Computed values

DFT-r2SCAN predicts that Heusler SnFeCo2 has a G of 85.0 GPa, a modulus of elasticity of 221 GPa, a Poisson's ratio ν of 0.30, a mass per unit volume of 9.17 g/cm^3, a bulk modulus (K) of 182 GPa and a universal anisotropy index A^U of 0.55.

r2SCAN+rVV10 shifted to the HSE06 gap predicts that CuC6H8O4·2H2O [P-1] has a 589 nm refractive index along an indicatrix axis inclined at 35° to a of 1.54, a refractive index for 589 nm light polarised at an angle of 53° to the b-axis of 1.66 and a principal refractive index at 589 nm (axis inclined 38° to c) of 1.67.